compound & system & theory & remark & Bader charge of O (ground state) [e] & Bader charge of O (with the core hole, counting its charge) [e] \\
\hline
surface-hydroxylated (0001) α-Al$_{2}$O$_{3}$ (areal density of bridging OH = 15.3 nm⁻²) & surface O atom (bonded to H and 2 Al, and to Al of the adsorbate; 0.1 Å above the adsorbate-free surface's top heavy atom) beside the adsorbed product of the step O-H* + O-AlMeCl* → (O)2AlCl* + CH4 (earlier: AlMe2Cl monomer binds at O-H and loses Me as CH4), coverage 0.73 per nm² & r²SCAN on r²SCAN+rVV10 geometries & the product may have lower forms & -1.52 & -1.11 \\